Calculated properties

Formula  Symmetry  System  Theory  Remark  Result  measured
ScPdAs  F$\bar{4}$3m  -  hybrid DFT (HSE06)  -  calculated smallest direct gap 1.04 eV  -
Mn$_4$OF$_6$  P4$_2$/nmc  -  hybrid DFT (HSE06)  -  total magnetic moment per atom 0.00 μ_B/atom  -
Li$_5$Fe$_3$Ti$_2$O$_{10}$  P1  -  r2SCAN+U  -  maximum atomic magnetic moment μ$_{max}$ 3.94 Bohr magnetons; magnetic polarization J 0.00 T; energy advantage of parallel spin alignment over the best alternative arrangement -21 meV per magnetic atom  -
KMnF$_6$  R$\bar{3}$  -  DFT (r2SCAN)  -  mean Li half-cell voltage on discharge to 1.5 V 3.48 V; Li storage capacity down to 1.5 V 644 mAh/g; volumetric change when discharged against lithium to a 1.5 V cut-off 22 %  -
Be$_8$Ni$_8$Cr$_{14}$UO$_{40}$  P2/m  -  DFT (r2SCAN)  -  formation energy from the elements -2.26 eV atom⁻¹  -
V$_2$SiO$_4$  Fddd  -  r2SCAN+U  -  total magnetic moment per atom 0.00 μ_B/atom  -
HfTa2N4H2  P-3m1  -  DFT (r2SCAN)  -  B$_0$ 102 GPa  -
V$_2$CuSn  C2/m  -  DFT (r2SCAN)  -  maximum atomic magnetic moment μ$_{max}$ 1.26 Bohr magnetons; magnetic polarization J 0.02 T; Fermi-level spin polarization magnitude 3 %; energy advantage of parallel spin alignment over the best alternative arrangement -74 meV per magnetic atom  -
La$_3$As$_4$  P$\bar{1}$  -  r2SCAN+rVV10  -  cell volume per atom 28.2 Å³/atom  -
In5BiSe  P3  -  r2SCAN+rVV10  -  ρ 7.13 g/cm³; decomposition energy ΔE$_d$ (compound minus competing phases) 48 meV per atom; energy of cohesion 2.79 eV atom⁻¹; electronic DOS g(E$_F$) 0.29 per eV per atom  -
Rh$_2$SbTe$_6$  R$\bar{3}$  -  DFT (r2SCAN)  -  formation energy from the elements -0.34 eV atom⁻¹  -
BaZnSnSe$_4$  I222  -  DFT (r2SCAN)  -  ρ 4.96 g/cm³; decomposition energy ΔE$_d$ (compound minus competing phases) 0 meV per atom; energy of cohesion 3.55 eV atom⁻¹  BaZnSnSe4 (orthorhombic): density = 5.081 g/cm³ (calculated from X-ray cell)
V3O4  P2/c  (121) surface  DFT (r2SCAN)  may be polar  surface formation energy 1.22 J/m^2  -
Ra$_2$SiO$_4$  Pnma  -  DFT (r2SCAN)  -  ρ 7.52 g/cm³; decomposition energy ΔE$_d$ (compound minus competing phases) -86 meV per atom; energy of cohesion 5.87 eV atom⁻¹  -
CaCo2AlSi2  Cmcm  -  DFT (r2SCAN)  -  formation energy from the elements -0.47 eV atom⁻¹  -
β-InSe  P6$_3$/mmc  -  r2SCAN+rVV10  -  reaction energy for release of solid selenium 1.31 eV per Se atom  -
NbO(PO4)  P-4m2  (211) surface  DFT (r2SCAN)  -  surface formation energy 1.36 J/m^2  -
Cu$_2$Pd$_3$Te$_4$  P2$_1$/c  -  r2SCAN+rVV10  -  cell volume per atom 20.4 Å³/atom  -
ScMnCoSi$_2$ (0 0 1) surface  P4/nmm  -  DFT (r2SCAN)  -  surface formation energy 1.89 J/m^2  -
Na$_2$CuNiF$_6$  P2$_1$/c  -  DFT (r2SCAN)  -  shear modulus G 31 GPa; elastic modulus (E) 82 GPa  -
NiGa  P2$_1$3  -  DFT (PBEsol)  -  shear modulus G 69 GPa; elastic modulus (E) 182 GPa  -
Zn7Be7Se10S4  P3  -  DFT (r2SCAN)  -  total magnetic moment per atom 0.00 μ_B/atom  -
RuIr$_2$O$_7$  P4$_2$/mnm  -  r2SCAN+rVV10  the magnetic order is undecided  maximum atomic magnetic moment μ$_{max}$ 0.13 Bohr magnetons; magnetic polarization J 0.07 T; Fermi-level spin polarization magnitude 14 %; energy advantage of parallel spin alignment over the best alternative arrangement 1 meV per magnetic atom  -
ZnInGeN$_3$  P3m1  -  DFT (r2SCAN)  -  total magnetic moment per atom 0.00 μ_B/atom  -